Calculated properties

- Al2Fe3W2 (space group R3m): M08-SO calculated largest spacing between adjacent energy levels near the Fermi level 2.666 eV, calculated HOMO-LUMO energy gap ΔEHL 2.666 eV